DFT results

Formula & System & Theory & Remark & Result \\
\hline
amorphous indium-gallium oxide (1:2 In:Ga) & In atom (bonded to 6 O; 3.82 Å from the defect) at an O vacancy (charge 0; the missing O was bonded to 1 In and 2 Ga; nearest metals In at 1.7 Å, Ga at 1.8 Å, Ga at 2.8 Å, Ga at 3.1 Å and In at 3.3 Å) & LAK on r²SCAN geometries & such values missed their lab check, which had only other elements; a learned potential made the glass; includes a lasting rearrangement of the glass & ¹¹⁵In quadrupolar coupling constant C_Q -300 MHz \\
amorphous indium-gallium oxide (3:1 In:Ga) & In atom (bonded to 5 O; to 6 O without the defect; 2.33 Å from the defect) at an O vacancy (charge 0; the missing O was bonded to 3 In and 1 Ga; nearest metals Ga at 1.6 Å, In at 2.0 Å, In at 2.3 Å, In at 2.7 Å and Ga at 3.4 Å) & DFT (r2SCAN) & such values missed their lab check, which had only other elements; a learned potential made the glass; it may ionize in a larger cell & ¹¹⁵In quadrupolar coupling constant C_Q 172 MHz; η$_{Q}$ 0.06 \\
amorphous In-Ga-Zn-O (In:Ga:Zn = 2:3:1) & In atom (bonded to 6 O; to 5 O without the defect; 3.43 Å from the defect) at an O vacancy holding one H (charge +1; as H on metal; the missing O was bonded to 1 In, 2 Ga and 1 Zn; nearest metals Ga at 1.8 Å, Zn at 2.2 Å, In at 2.4 Å, Ga at 3.1 Å and Zn at 3.5 Å) & HSE06 on r²SCAN geometries & such values missed their lab check, which had only other elements; a learned potential made the glass; includes a lasting rearrangement of the glass & ¹¹⁵In quadrupolar coupling constant C_Q 262 MHz \\
amorphous In-Ga oxide (In:Ga = 2:1) & In atom (bonded to 5 O at 2.12 to 2.25 Å), defect-free, quenched sample 3 & r²SCAN with semicore states & such values missed their lab check, which had only other elements; a learned potential made the glass; the sign means little, as η is near 1 & ¹¹⁵In quadrupolar coupling constant C_Q 178 MHz \\
amorphous InGaZnO$_{4}$ cooled from the melt at 3 K/ps & In atom (bonded to 6 O; 3.19 Å from the defect) at an O vacancy with one H 2.4 Å away (charge -1; as H on metal; the missing O was bonded to 2 Ga and 1 Zn; the metals nearest to the vacant site are Zn at 1.4 Å, Ga at 1.4 Å, Ga at 2.0 Å, Zn at 3.4 Å and Zn at 3.7 Å) & LAK on r²SCAN geometries & such values missed their lab check, which had only other elements; a learned potential made the glass; it may ionize in a larger cell; metals trap two of the electrons, and in HSE06 such forms are almost never as stable as charge +1 & ¹¹⁵In quadrupolar coupling constant C_Q -125 MHz \\
amorphous In-Ga-Zn oxide (In:Ga:Zn = 10:1:1) & In atom (neighbours O at 2.07, 2.12, 2.15 and 2.16 Å; H at 1.89 Å; nearest metal In at 3.30 Å; 1.9 Å from the defect) at an O vacancy holding one H (charge -1; as H on metal; the missing O was bonded to 3 In and 1 Ga; nearest metals In at 1.8 Å, Ga at 1.9 Å, In at 2.4 Å, In at 2.8 Å and In at 3.4 Å) & DFT (r2SCAN) & such values missed their lab check, which had only other elements; a learned potential made the glass; it may ionize in a larger cell; metals trap two of the electrons, and in HSE06 such forms are almost never as stable as charge +1; the sign means little, as η is near 1 & ¹¹⁵In quadrupolar coupling constant C_Q -231 MHz; η$_{Q}$ 0.94 \\
amorphous In-Ga-Zn oxide (In:Ga:Zn = 3:2:1) & In atom (bonded to 6 O; 3.11 Å from the defect) at interstitial H (charge -1; as a hydroxyl; nearest metals Ga at 2.4 Å, In at 2.7 Å, Ga at 2.8 Å, Ga at 3.0 Å and Ga at 3.0 Å) & HSE06 on r²SCAN geometries & such values missed their lab check, which had only other elements; a learned potential made the glass; metals trap two of the electrons, and in HSE06 such forms are almost never as stable as charge +1 & ¹¹⁵In quadrupolar coupling constant C_Q 234 MHz \\
amorphous indium-zinc oxide (5:1 In:Zn) & In atom (bonded to 5 O at 2.05 to 2.47 Å), quenched, defect-free, sample ID 7 & r²SCAN with semicore states & such values missed their lab check, which had only other elements; a learned potential made the glass & ¹¹⁵In quadrupolar coupling constant C_Q 287 MHz \\
In$_{2}$O$_{3}$ with an amorphous structure & In atom (bonded to 4 O and 1 H; to 5 O without the defect; 2.37 Å from the defect) at an O vacancy holding one H (charge +1; as H on metal; the missing O was bonded to 4 In; nearest metals In at 2.0 Å, In at 2.3 Å, In at 2.4 Å, In at 2.8 Å and In at 4.0 Å) & DFT (r2SCAN) & such values missed their lab check, which had only other elements; a learned potential made the glass & ¹¹⁵In quadrupolar coupling constant C_Q -234 MHz; η$_{Q}$ 0.19 \\
amorphous indium-zinc oxide (1:2 In:Zn) & In atom (bonded to 5 O; 2.93 Å from the defect) at an O vacancy (charge 0; the missing O was bonded to 1 In and 3 Zn; nearest metals Zn at 1.5 Å, Zn at 1.7 Å, Zn at 1.8 Å, In at 2.8 Å and In at 2.9 Å) & LAK on r²SCAN geometries & such values missed their lab check, which had only other elements; a learned potential made the glass & ¹¹⁵In quadrupolar coupling constant C_Q 139 MHz \\
amorphous In-Ga-Zn-O (In:Ga:Zn = 3:1:1) & In atom (bonded to 4 O; to 5 O without the defect; 2.02 Å from the defect) at an O vacancy (charge +2; the missing O was bonded to 2 In and 1 Ga; nearest metals Ga at 1.8 Å, In at 2.0 Å, In at 2.5 Å, In at 3.4 Å and Zn at 3.5 Å) & DFT (r2SCAN) & such values missed their lab check, which had only other elements; a learned potential made the glass; includes a lasting rearrangement of the glass & ¹¹⁵In quadrupolar coupling constant C_Q -417 MHz; η$_{Q}$ 0.52 \\
amorphous indium-gallium oxide (1:1 In:Ga) & In atom (with a share of the trapped electrons; neighbours O at 2.10, 2.13, 2.15 and 2.18 Å; nearest metal In at 2.93 Å; 1.54 Å from the defect) at an O vacancy with one H 3.7 Å away (charge -1; as H on metal; the missing O was bonded to 1 In and 2 Ga; the metals nearest to the vacant site are In at 1.5 Å, In at 2.0 Å, In at 2.4 Å, In at 3.3 Å and Ga at 3.3 Å) & DFT (r2SCAN) & such values missed their lab check, which had only other elements; a learned potential made the glass; it may ionize in a larger cell; metals trap two of the electrons, and in HSE06 such forms are almost never as stable as charge +1 & ¹¹⁵In quadrupolar coupling constant C_Q 227 MHz; η$_{Q}$ 0.77 \\